{"compound": "titanium(0001)–Sr-terminated strontium hafnate (010) (orthorhombic perovskite structure) interface", "method": "r2SCAN+rVV10", "interfacial spacing d [Å]": 2.48}
{"compound": "tantalum(110)–Hf-terminated strontium hafnate (101) (orthorhombic perovskite structure) interface", "method": "r2SCAN+rVV10", "interfacial spacing d [Å]": 2.24}